Lu<sub>5</sub>CSe<sub>4</sub> [No. 87] by HSE06 → calculated band gap 0.0 eV
CrNi5 [P4/mmm] by PBEsol → formation energy 0.0 eV per atom
Tl<sub>6</sub>Co<sub>5</sub>Mn [No. 65], (001) in-plane biaxial strain of +2%, no out-of-plane cell relaxation by PBEsol → mean distance to the nearest neighbour 2.741 Å, shortest distance from Co to its first shell of neighbours 2.683 Å, longest distance from Co to its first shell of neighbours 3.224 Å
SnCuAu<sub>2</sub> [No. 225] by LDA → lowest optical phonon at the zone centre (negative if imaginary) 82.05 cm⁻¹
CoIr<sub>2</sub>Zr [No. 123], under biaxial strain of -3.6% in the (100) plane by HISS+SOC → density of states within about 0.2 eV of the Fermi level 0.392 states/eV per atom, mean Fermi velocity 6.227 10⁵ m/s, energy relative to the unstrained cell 36.57 meV/atom, mean in-plane stress, positive in tension -11.73 GPa
paramontroseite VO<sub>2</sub> [No. 62], -1% strain applied along the [001] axis by LDA → density of states within about 0.4 eV of the Fermi level 0.611 states/eV per atom, spin polarisation near the Fermi level 64.64 %, largest spin moment on one atom 0.980 μB
Ti3Pd5 [P4/mmm], -1.2% uniaxial strain along [100] by optB88-vdW → density of states within about 0.2 eV of the Fermi level 0.714 states/eV per atom
CrMo<sub>2</sub>WC<sub>4</sub> [No. 25], Pmm2 ordering, 22% unlike pairs by TM → density of states within about 0.4 eV of the Fermi level 0.260 states/eV per atom